{"compound": "W7Mo5", "space_group": "Cmmm", "system": "Mo_W× (site 2 of 3), supercell size: 24 atoms", "method": "v2-sregTM", "density of states within about 0.4 eV of the Fermi level [states/eV per atom]": 0.554}
{"compound": "Sc6As3SeS2", "space_group": "C2/m", "method": "r2SCAN+SOC", "density of states within about 0.4 eV of the Fermi level [states/eV per atom]": 0.389}
{"compound": "RuPdZnGa", "space_group": "F-43m", "method": "r2SCAN+rVV10", "density of states within about 0.4 eV of the Fermi level [states/eV per atom]": 0.334}
{"compound": "Ba3Pt7B2", "space_group": "C2/m", "system": "V_Pt× (13-fold site), supercell size: 36 atoms", "method": "r2SCAN+SOC", "density of states within about 0.4 eV of the Fermi level [states/eV per atom]": 0.294}
{"compound": "K2LaRuO6", "space_group": "Fm-3m", "system": "V_K×, supercell size: 30 atoms", "method": "DFT (PBEsol)", "density of states within about 0.4 eV of the Fermi level [states/eV per atom]": 0.439}
{"compound": "Fe3PtNi4", "space_group": "Pmmm", "method": "DFT (r2SCAN)", "density of states within about 0.4 eV of the Fermi level [states/eV per atom]": 0.705, "spin polarisation near the Fermi level [%]": -57.70, "largest spin moment on one atom [μB]": 3.209}
{"compound": "B2 PdIn", "system": "As_In, 1 in every 16 substituted", "method": "rev-vdW-DF2", "density of states within about 0.4 eV of the Fermi level [states/eV per atom]": 0.351}
{"compound": "4H(a)-tantalum diselenide", "system": "Ga_Ta (site 1 of 3), doped with 6.25% gallium", "method": "HSE06+D3(BJ)", "density of states within about 0.4 eV of the Fermi level [states/eV per atom]": 0.440}
{"compound": "Zr4IrGa", "space_group": "I422", "system": "V_Ga×, supercell size: 24 atoms", "method": "DFT (r2SCAN)", "density of states within about 0.4 eV of the Fermi level [states/eV per atom]": 1.038}
{"compound": "Ti2InS", "space_group": "R3m", "method": "DFT (r2SCAN)", "density of states within about 0.4 eV of the Fermi level [states/eV per atom]": 0.721}
{"compound": "MnFe5Ni6", "space_group": "C2/m", "method": "DFT (r2SCAN)", "density of states within about 0.4 eV of the Fermi level [states/eV per atom]": 0.650, "spin polarisation near the Fermi level [%]": -56.86, "largest spin moment on one atom [μB]": 3.588}
{"compound": "Ir3B2", "space_group": "Fdd2", "system": "V_Ir× (site 2 of 2), supercell size: 30 atoms", "method": "r2SCAN+SOC", "density of states within about 0.4 eV of the Fermi level [states/eV per atom]": 0.526}
{"compound": "FeIn2O4", "space_group": "I41/amd", "system": "In_Fe×, supercell size: 28 atoms", "method": "DFT (PBEsol)", "density of states within about 0.4 eV of the Fermi level [states/eV per atom]": 0.372, "spin polarisation near the Fermi level [%]": -86.77, "net spin moment of the cell [μB]": 12.05, "largest spin moment on one atom [μB]": 3.377}
{"compound": "SrAg2Al5", "space_group": "Immm", "method": "DFT (PBEsol)", "density of states within about 0.4 eV of the Fermi level [states/eV per atom]": 0.297}
{"compound": "Hf6CoZn2", "space_group": "P-62m", "method": "MN15-L", "density of states within about 0.4 eV of the Fermi level [states/eV per atom]": 1.090}
{"compound": "Au2GaSn2", "space_group": "Cmc21", "system": "In_Ga, 1 in every 6 substituted", "method": "DFT (PBEsol)", "density of states within about 0.4 eV of the Fermi level [states/eV per atom]": 0.293}
{"compound": "ZrCo4P2", "space_group": "P42/mnm", "method": "BEEF-vdW", "density of states within about 0.4 eV of the Fermi level [states/eV per atom]": 1.046, "spin polarisation near the Fermi level [%]": -12.25, "largest spin moment on one atom [μB]": 0.386}
{"compound": "LaCo2BP", "space_group": "I4mm", "system": "V_P×, supercell size: 25 atoms", "method": "r2SCAN+rVV10", "density of states within about 0.4 eV of the Fermi level [states/eV per atom]": 0.593}
{"compound": "Sc8As3PSe4", "space_group": "R-3m", "method": "MS-PBEl", "density of states within about 0.4 eV of the Fermi level [states/eV per atom]": 0.392}
{"compound": "Heusler MnNi2Sb", "space_group": "Fm-3m", "system": "V_Sb×, supercell size: 32 atoms", "method": "DFT (PBEsol)", "density of states within about 0.4 eV of the Fermi level [states/eV per atom]": 0.633, "spin polarisation near the Fermi level [%]": -14.19, "largest spin moment on one atom [μB]": 3.671}
{"compound": "W2Mo3N5", "space_group": "P-6m2", "system": "P_N (site 1 of 3), doped with 20% phosphorus", "method": "HSE12", "density of states within about 0.4 eV of the Fermi level [states/eV per atom]": 0.420}
{"compound": "Hf2Ta2Se7Te", "space_group": "Pm", "system": "Ta_i×, supercell size: 24 atoms", "method": "r2SCAN+D3(BJ)", "density of states within about 0.4 eV of the Fermi level [states/eV per atom]": 0.331}
{"compound": "BaCa2Au2", "space_group": "Cmc21", "system": "Sr substituting for Ba, 1 in 6", "method": "BLYP", "density of states within about 0.4 eV of the Fermi level [states/eV per atom]": 0.672}
{"compound": "Sc5Si2Sb", "space_group": "Fmmm", "method": "DFT (PBEsol)", "density of states within about 0.4 eV of the Fermi level [states/eV per atom]": 1.217}
{"compound": "beta-molybdenum digermanide", "system": "Pb_Mo, doped with 11.1% lead", "method": "mBEEF", "density of states within about 0.4 eV of the Fermi level [states/eV per atom]": 0.312}
{"compound": "Sr2Pd4As3", "space_group": "I-4m2", "system": "Au_Pd (3-fold site), 1 in every 20 substituted", "method": "r2SCAN-L", "density of states within about 0.4 eV of the Fermi level [states/eV per atom]": 0.400}
{"compound": "Sc3ZnO", "space_group": "Pm-3m", "system": "neutral Zn vacancy, 40-atom cell", "method": "DFT (r2SCAN)", "density of states within about 0.4 eV of the Fermi level [states/eV per atom]": 0.629}
{"compound": "In4GaTe3Se2", "space_group": "Cm", "system": "V_Te× (site 2 of 3), supercell size: 30 atoms", "method": "DFT (PBEsol)", "density of states within about 0.4 eV of the Fermi level [states/eV per atom]": 0.358}
{"compound": "Mn3FeAl4", "space_group": "P4/mmm", "system": "Os_Fe, 1 in every 4 substituted", "method": "DFT (PBEsol)", "density of states within about 0.4 eV of the Fermi level [states/eV per atom]": 0.870, "spin polarisation near the Fermi level [%]": -45.20, "net spin moment of the cell [μB]": 23.86, "largest spin moment on one atom [μB]": 2.134}
{"compound": "CaNi3Si2", "space_group": "P6/mmm", "method": "DFT (r2SCAN)", "density of states within about 0.4 eV of the Fermi level [states/eV per atom]": 0.531}
{"compound": "FePd2Au", "space_group": "P4/mmm", "method": "DFT (r2SCAN)", "density of states within about 0.4 eV of the Fermi level [states/eV per atom]": 0.601, "spin polarisation near the Fermi level [%]": -57.63, "largest spin moment on one atom [μB]": 3.306}
{"compound": "V2TaMoS8", "space_group": "Pmm2", "system": "As substituting for S (site 4 of 4), 1 in 16", "method": "r2SCAN+rVV10", "density of states within about 0.4 eV of the Fermi level [states/eV per atom]": 0.345, "spin polarisation near the Fermi level [%]": 10.62, "net spin moment of the cell [μB]": 2.92, "largest spin moment on one atom [μB]": 1.112}